First-principles data

gaseous GeMe2Br2 (name: dibromodimethylgermane) was studied in G0W0@ωB97X-D3(BJ)//ωB97X-D3(BJ) (remark: not checked against measurements), where its vertical ionization energy from occupied level 9 (counted from the HOMO, degenerate levels as one) equals 23.0 eV, its vertical ionization energy from occupied level 10 (counted from the HOMO, degenerate levels as one) equals 23.2 eV, its vertical ionization energy from occupied level 11 (counted from the HOMO, degenerate levels as one) equals 23.6 eV and its vertical ionization energy from occupied level 12 (counted from the HOMO, degenerate levels as one) equals 24.6 eV.